{"compound": "Li2CoO2(O2)", "space_group": "P-3m1, #164", "method": "r²SCAN+U", "maximum atomic magnetic moment μ_max [μB]": 0.33, "μ_0M_s [T]": 0.20, "spin polarization ratio at the Fermi energy (absolute value) [%]": 100, "min(E_non-FM) − EFM [meV per magnetic atom]": 97}
{"compound": "BaAgZnP2", "space_group": "I-4m2, #119", "method": "r2SCAN", "B0 [GPa]": 59}